{"formula": "conversion of the ring species cyclo[CCCH2CH2CCHCH2CH2]* to cyclo[CCCH2CH2CCCH2CH2]* with release of H* onto Ir(100)", "xc": "harmonic transition-state theory on r2SCAN+rVV10//rev-vdW-DF2", "remark": "the same calculation in rev-vdW-DF2 missed its lab check on barriers", "log₁₀ of the forward rate constant kf (s⁻¹) at 200 °C": 11.9, "log₁₀ of the forward rate constant kf (s⁻¹) at 300 °C": 12.1, "log₁₀ of the forward rate constant kf (s⁻¹) at 400 °C": 12.2, "base-10 logarithm of the per-site reverse rate constant in s⁻¹ at 300 °C and unit coverages": 6.4}
{"formula": "the reaction MoOF4* → MoOF3* + F* on Mo(110) precovered with 10.7 NH per nm²", "case": "1.12 nm² cell", "xc": "harmonic transition-state theory on rev-vdW-DF2", "remark": "this method missed its lab check on clean surfaces' barriers; the barrier may be too high, as the path starts above the reactants' lowest state; the layer rearranges into a higher form than its reference, and a lower one may exist; may be too fast, as any rise to the separated fragments isn't counted", "log₁₀ of the forward rate constant kf (s⁻¹) at 200 °C": 5.5, "log₁₀ of the forward rate constant kf (s⁻¹) at 300 °C": 6.7, "log₁₀ of the forward rate constant kf (s⁻¹) at 400 °C": 7.6, "log10 of the reactive uptake coefficient at 300 °C, excluding site blocking by the layer": 0.0}
{"formula": "reaction Ni(CH2CHCH2)2* → Ni(CH2CHCH2)* + CH2CHCH2* on Al/Ni-terminated NiAl(110) precovered with 2.1 CH2CHCH2 per nm²", "case": "simulation cell of 0.94 nm² in the surface plane", "xc": "harmonic transition-state theory on r2SCAN+rVV10//rev-vdW-DF2", "remark": "the same calculation in rev-vdW-DF2 missed its lab check on clean surfaces' barriers; may be too fast, as any rise to the separated fragments isn't counted", "log₁₀ of the forward rate constant kf (s⁻¹) at 200 °C": 10.4, "log₁₀ of the forward rate constant kf (s⁻¹) at 300 °C": 11.0, "log₁₀ of the forward rate constant kf (s⁻¹) at 400 °C": 11.4, "log10 of the reactive uptake coefficient at 300 °C, excluding site blocking by the layer": -0.1}
{"formula": "reaction HMe-amd* → Me-amd* + H* on Ni/Si-terminated NiSi(010) (axes b < a < c)", "case": "HMe-amd: N,N'-dimethylacetamidine, Me-amd: N,N'-dimethylacetamidinate", "xc": "harmonic transition-state theory on rev-vdW-DF2", "remark": "this method missed its lab check on barriers", "log₁₀ of the forward rate constant kf (s⁻¹) at 200 °C": 6.1, "log₁₀ of the forward rate constant kf (s⁻¹) at 300 °C": 7.4, "log₁₀ of the forward rate constant kf (s⁻¹) at 400 °C": 8.4, "base-10 logarithm of the per-site reverse rate constant in s⁻¹ at 300 °C and unit coverages": 1.7, "log10 of the reactive sticking coefficient at 300 °C": 0.0}
{"formula": "reaction Ru(C6H6)(chd)* → Ru(chd)* + C6H6* on Ru(10-15) precovered with 1.2 chd per nm²", "case": "1.69 nm² cell, chd: 1,3-cyclohexadiene", "xc": "harmonic transition-state theory on optB88-vdW//rev-vdW-DF2", "remark": "the same calculation in rev-vdW-DF2 missed its lab check on clean surfaces' barriers; an adsorbate's ring lies on the surface, and has nearly left its metal; DFT didn't follow the whole path; may be too fast, as any rise to the separated fragments isn't counted", "log₁₀ of the forward rate constant kf (s⁻¹) at 200 °C": 10.8, "log₁₀ of the forward rate constant kf (s⁻¹) at 300 °C": 11.1, "log₁₀ of the forward rate constant kf (s⁻¹) at 400 °C": 11.3}
{"formula": "HCOOH* dissociation to CHOH* and O* on the Rh(211) surface with 1.7 preadsorbed EtCp ligands per nm²", "case": "simulation cell of 1.78 nm² in the surface plane", "xc": "harmonic transition-state theory on rev-vdW-DF2", "remark": "this method missed its lab check on clean surfaces' barriers", "log₁₀ of the forward rate constant kf (s⁻¹) at 200 °C": 3.1, "log₁₀ of the forward rate constant kf (s⁻¹) at 300 °C": 4.6, "log₁₀ of the forward rate constant kf (s⁻¹) at 400 °C": 5.7, "base-10 logarithm of the per-site reverse rate constant in s⁻¹ at 300 °C and unit coverages": 1.8}
{"formula": "RuF5* → RuF4* + F* on the Al-terminated RuAl(100) surface with 4.7 C2H5/nm² preadsorbed", "case": "simulation cell of 1.07 nm² in the surface plane", "xc": "harmonic transition-state theory on RPBE//rev-vdW-DF2", "remark": "the layer rearranges into a higher form than its reference, and a lower one may exist; it may split as it lands; may be too fast, as any rise to the separated fragments isn't counted", "log₁₀ of the forward rate constant kf (s⁻¹) at 200 °C": 5.3, "log₁₀ of the forward rate constant kf (s⁻¹) at 300 °C": 6.7, "log₁₀ of the forward rate constant kf (s⁻¹) at 400 °C": 7.7}
{"formula": "the reaction cyclo[CH(SiH2)CHCHCHCH]* → (Cp)* + SiH2* on Si-terminated Mo5Si3(110)", "xc": "harmonic transition-state theory on optB88-vdW//rev-vdW-DF2", "remark": "the same calculation in rev-vdW-DF2 missed its lab check on barriers", "log₁₀ of the forward rate constant kf (s⁻¹) at 200 °C": 3.1, "log₁₀ of the forward rate constant kf (s⁻¹) at 300 °C": 5.0, "log₁₀ of the forward rate constant kf (s⁻¹) at 400 °C": 6.3, "base-10 logarithm of the per-site reverse rate constant in s⁻¹ at 300 °C and unit coverages": 8.3}
{"formula": "the reaction Zr(CH3O)(CH3)* → Zr(CH3)* + CH3O* on Al-terminated D023-ZrAl3(110)", "xc": "harmonic transition-state theory on rev-vdW-DF2", "remark": "this method missed its lab check on barriers", "log₁₀ of the forward rate constant kf (s⁻¹) at 200 °C": -0.2, "log₁₀ of the forward rate constant kf (s⁻¹) at 300 °C": 1.9, "log₁₀ of the forward rate constant kf (s⁻¹) at 400 °C": 3.4, "base-10 logarithm of the per-site reverse rate constant in s⁻¹ at 300 °C and unit coverages": 4.2}